When Pb2IBrF2 in P4mm is calculated with r2SCAN+rVV10, the shortest Pb–F distance is 2.52 Å, the shortest Pb–Br distance is 3.18 Å and the shortest Pb–I distance is 3.36 Å.